Calculations on tetragonal Cd2TeO (space group No. 115) with r²SCAN (remark: doubtful: the cell and its end members may not have kept one structure) yield an energy of mixing ΔE_mix (reference states: CdTe and CdO, both in space group F-43m) of 178.4 meV per atom.